Task: estimate the r²SCAN result for AuAl15Sc16 (space group Fm-3m, #225).
Answer: average DOS within approximately ±0.4 eV of the Fermi level 0.512 states/eV per atom

Q: What does LAK give for VHfSi2Ge2 (space group F222, #22)?
A: The average DOS within approximately ±0.4 eV of the Fermi level is 0.314 states/eV per atom.

Q: What does WC give for Al substituting for Co in Co2NiSi6 (space group P-3m1) (12.5% Al)?
A: The average DOS within approximately ±0.4 eV of the Fermi level is 0.247 states/eV per atom.

Q: What does PBEsol give for a neutral missing Ti atom (VTi) in NbTaTiC3 (space group I4mm, #107) (supercell size: 30 atoms)?
A: The average DOS within approximately ±0.4 eV of the Fermi level is 0.277 states/eV per atom.